Computed values

r2SCAN molecular dynamics run on clean Ru(0001) surface after addition of 1.3 F/nm², recoil ejection of F from the surface, kick along the outward normal to the F atom, which has 3 F-Ru bonds to the surface and is outermost, 0.76 nm² cell at 0 K, one trajectory after a recoil of 4.323 eV (remark: the fragment may still share charge with the slab where its flight was stopped) finished: normal kinetic energy of the F atom at 8.32 fs = 3.54 eV, normal kinetic energy of the F atom at 18.07 fs = 2.39 eV, normal kinetic energy of the F atom at 27.94 fs = 1.64 eV, normal kinetic energy of the F atom at 42.37 fs = 1.14 eV, normal kinetic energy of the F atom at 58.95 fs = 0.96 eV